{"formula": "Ar + Mo system (two neutral atoms in free space)", "case": "lowest electronic state found, relative to the separate atoms", "xc": "scalar-relativistic CCSD(T)", "remark": "not checked against measurements", "interaction energy at a separation of 1.4 Å [eV]": 26.27, "interaction energy at a separation of 1.5 Å [eV]": 18.05, "interaction energy at a separation of 1.6 Å [eV]": 12.40, "interaction energy at a separation of 1.8 Å [eV]": 5.974, "interaction energy at a separation of 2 Å [eV]": 3.121, "interaction energy at a separation of 2.2 Å [eV]": 1.625}